Computed values

When orthorhombic V2Cr2Mo [Amm2] is calculated with LDA (remark: doubtful: it includes the strain energy of another functional's geometry), the enthalpy of mixing ΔH_mix from the I4/mmm end members V2Cr3 and V2Mo3 is 37.92 meV atom⁻¹.